Computed values

PBEsol at r²SCAN's lattice run on beta-Si₃N₄ (P6₃/m, no. 176), defect pair of P replacing Si and Ti replacing Si (P_Si–Ti_Si), charge +1, C1 symmetry finished: interatomic distance d_P–N from the defect P, averaged over 4 adjacent N atoms = 1.651 Å